Calculated properties

The point defect Cl_Se in Ti5Se4 [I4/m] (1 out of 12) was studied in r2SCAN, where its lattice parameter a equals 9.667 Å, its unit cell dimension c equals 3.474 Å, its average nearest-neighbor distance at the 6-coordinate dopant site equals 2.585 Å and its relative change in volume per atom equals -0.929 %.